- MgHgGePbP4 in I-4: PBE0 volume 24.2 Å3/atom
- CoVO4 in C2/m, monoclinic, Hf_V, on 1 of 6 sublattice sites: r2SCAN unit-cell parameter a 11.72 Å, lattice parameter b 3.695 Å, length of lattice vector c 6.303 Å, ⟨d⟩ from the doped site to its 2 NNs 1.904 Å, volume change per atom 2.711 %
- B8 barium oxide, Rb_Ba, on 1 of 18 sublattice sites: r2SCAN total magnetic moment per cell 0.942 μ_B, maximum local spin moment 0.066 μ_B
- GeSi3C3Sn in Amm2, B substituting for C (4-fold site), 1 in 12: r2SCAN-L (remark: doubtful: it includes the strain energy of another functional's geometry) energy of substitution -0.18 eV
- Ag2CrO2 in P-3m1, trigonal, (10-10)-oriented surface, 5.0 Å thick film: r2SCAN γ_surf 1.20 J m⁻²
- La3PdZn in C2/m, monoclinic: HSE06 theoretical band gap 0.00 eV
- YFe4Ge2 in P42/mnm, tetragonal, (1 0 0)-oriented surface, 7.1 Å thick film: PET-OMat-S (machine-learned potential) γ_surf 1.66 J m⁻²
- Ce2N2Se in P-3m1, (10-11) surface, 12.1 Å film: HSE06 theoretical E_g^dir 1.582 eV
- CdSn2As2 in R-3m, rhombohedral, Mg_Cd, Mg doping level: 25%: PBEsol D(E) averaged from about 0.4 eV below to about 0.4 eV above E_F 0.280 states/eV per atom
- ordered GeS0.4Se0.4Te0.2 in Cm, monoclinic, Te_Se^{×} (site 2 of 2), 30 atoms per supercell, pure elements as reference: SCAN+rVV10 (remark: doubtful: it includes the strain energy of another functional's geometry) ΔE_f 0.51 eV
- ordered Sn0.5Ge0.5 in P3m1, trigonal, Sn_i^{×}, 36-atom simulation cell, Ge-rich chemical potentials: MACE-MPA-0 (machine-learned potential) (remark: doubtful: the cell, or its vacuum, may be too small for this result) ΔE_f 1.29 eV
- Ag2V3S6Se in P-62m, hexagonal, (10-10)-oriented surface, 9.4 Å thick film: PBEsol+DMFT theoretical band gap 0.00 eV
- La2YNi2B2N3 in I4/mmm, (100) surface, 3.6 Å film: r2SCAN+rVV10 workfunction 2.82 eV
- IrCo in R-3m: PBEsol+DMFT long-time d-shell moment in the paramagnet (maximum over sites) 0.733 μ_B, largest unscreened (instantaneous) d-shell local moment 1.620 μ_B, m*/m_band 1.883
- Nd2Fe2O3Se2 in I4/mmm, tetragonal: PBEsol+DMFT long-time d-shell moment in the paramagnet (maximum over sites) 3.745 μ_B, largest unscreened (instantaneous) d-shell local moment 3.783 μ_B
- In3Al3P2As4 in P3m1, trigonal, Si_P (next to 4 Al), on 1 of 6 sublattice sites: r2SCAN (remark: doubtful: the moment doesn't fit the electron count, so bands are partly filled on this k-mesh) total magnetic moment per cell 0.515 μ_B, maximum local spin moment 0.054 μ_B